Computed values

r2SCAN+rVV10 gives AcAs [No. 225] a surface energy of the most stable (111) termination of 1.53 J m⁻².
r2SCAN+rVV10 gives rock-salt sodium chloride a surface energy of the most stable (111) termination of 0.653 J m⁻².